Computed values

PBEsol gives UIrSn [P-62m] a mean density of states in a window of roughly ±0.2 eV centred on E_F of 1.817 states/eV per atom, a DOS spin polarization near E_F of 88.25 % and a maximum local spin moment of 1.866 μB. HSE06 gives a (001)-oriented surface of tetragonal VMo2 [#139] (9.2 Å slab) a mean density of states in a window of roughly ±0.2 eV centred on E_F of 1.137 states/eV per atom. HSE12s predicts that a (100)-oriented surface of monoclinic Cu5Ge [#12] (7.6 Å slab) (remark: doubtful) has a mean density of states in a window of roughly ±0.2 eV centred on E_F of 0.196 states/eV per atom. AM05 predicts that tetragonal CuGaAl [#129] has a mean density of states in a window of roughly ±0.2 eV centred on E_F of 0.281 states/eV per atom. MS-PBEl gives a (101)-oriented surface of tetragonal Mg2Pd [#140] (8.4 Å slab) a mean density of states in a window of roughly ±0.2 eV centred on E_F of 0.376 states/eV per atom. PBEsol gives a (10-10)-oriented surface of trigonal NiAuIn2 [#164] (14.4 Å slab) a mean density of states in a window of roughly ±0.2 eV centred on E_F of 0.423 states/eV per atom. PBEsol predicts that a (11-20)-oriented surface of rhombohedral Ag5Cu2 [#166] (4.2 Å slab) (remark: doubtful) has a mean density of states in a window of roughly ±0.2 eV centred on E_F of 0.259 states/eV per atom. HISS predicts that hexagonal ScCuGe [#189] has a mean density of states in a window of roughly ±0.2 eV centred on E_F of 0.097 states/eV per atom. PBEsol gives a (11-20)-oriented surface of rhombohedral V3Cr4 [#160] (8.1 Å slab) a mean density of states in a window of roughly ±0.2 eV centred on E_F of 0.992 states/eV per atom. PBEsol gives a (001)-oriented film of Rh (thickness ≈ 9 Å, Ru substituted for the outermost Rh) a mean density of states in a window of roughly ±0.2 eV centred on E_F of 1.494 states/eV per atom. HISS predicts that a (110) film of YAu2In (about 7 Å thick, with Cu for the outermost Au) has a mean density of states in a window of roughly ±0.2 eV centred on E_F of 0.459 states/eV per atom. PBEsol gives orthorhombic Ag4Cu [#63] a mean density of states in a window of roughly ±0.2 eV centred on E_F of 0.263 states/eV per atom.